ZrTaIr2 (P4/mmm, no. 123), substitutional Co on the Ir site, 1 out of 16 by PET-OMat-S (machine-learned potential) -> substitution energy E_sub 1.0 eV
hexagonal LiO, substitutional K on the Li site (site 2 of 2), 1 out of 16 by DFT (r2SCAN) (remark: doubtful) -> substitution energy E_sub 4.1 eV
TiAg2 (P6/mmm, no. 191), substitutional In on the Ag site, 1 out of 18 by DFT (LDA) (remark: doubtful: it includes the strain energy of another functional's geometry) -> substitution energy E_sub -0.7 eV
Cd3SnSe4 (I-42m, no. 121), substitutional Ga on the Sn site, 1 out of 4 by DFT (LDA) (remark: doubtful: it includes the strain energy of another functional's geometry) -> substitution energy E_sub -0.3 eV